{"formula": "Cu5InO4", "sg": "P-1", "xc": "r²SCAN", "formation energy [eV per atom]": -0.76}
{"formula": "AlTiTaN4", "sg": "P4122", "xc": "r²SCAN", "volume [Å³ per atom]": 10.9}
{"formula": "Ti2Mo3Al5", "sg": "P21/m", "xc": "r²SCAN", "net magnetic moment [μB per atom]": 0.00}
{"formula": "Y3CuO5", "sg": "R-3", "xc": "r²SCAN", "volume [Å³ per atom]": 17.4}
{"formula": "CoSiTe3", "sg": "R-3", "case": "NM calculation", "xc": "r²SCAN+rVV10", "volume [Å³ per atom]": 25.4}
{"formula": "Cu3FeRh4O9", "sg": "P-6m2", "xc": "r²SCAN+U", "gain of the lowest order found, collinear or not, over the try's own [meV per magnetic atom]": 25.4, "gain of a non-collinear order with the crystal held [meV per magnetic atom]": 25.3, "angle between the nearest spins that lie on no one line [°]": 120, "gain of a non-collinear order over the lowest collinear one [meV per magnetic atom]": 21.9, "gain of a non-coplanar order over the lowest flat or collinear one [meV per magnetic atom]": 0.0, "magnetisation with spins free to turn [T]": 0.00}
{"formula": "OsSe6", "sg": "C2/c", "xc": "r²SCAN+rVV10", "volume [Å³ per atom]": 24.2}
{"formula": "Mg19SbC2ON7S2", "sg": "P63/mmc", "xc": "r²SCAN", "density [g/cm³]": 2.84, "energy above competing phases [meV/atom]": 73, "cohesive energy [eV/atom]": 3.77}
{"formula": "Ti2MnIr", "sg": "P4/mmm", "xc": "r²SCAN+DMFT at 600 K with a fixed double counting, paramagnetic", "paramagnet's gap by DMFT [eV]": 0.0, "mass enhancement by DMFT": 1.10, "electronic heat capacity coefficient γ by DMFT, per formula unit [mJ/(mol K²)]": 1.4, "largest instantaneous local moment along one axis by DMFT [μB]": 1.67, "lasting local moment by DMFT [μB]": 0.08}
{"formula": "Mn2Au2Te", "sg": "I-4m2", "xc": "r²SCAN+rVV10", "remark": "the magnetic order is undecided", "net magnetic moment [μB per atom]": 0.00}
{"formula": "FePdPt", "sg": "P3m1", "xc": "r²SCAN", "remark": "the magnetic order is undecided", "largest atomic moment [μB]": 3.28, "magnetisation [T]": 0.00, "size of the spin polarisation at Fermi level [%]": 0.00, "lead of parallel spins over the best other order [meV per magnetic atom]": -2}
{"formula": "RbSrSb", "sg": "P4/nmm", "xc": "r²SCAN+rVV10", "net magnetic moment [μB per atom]": 0.00}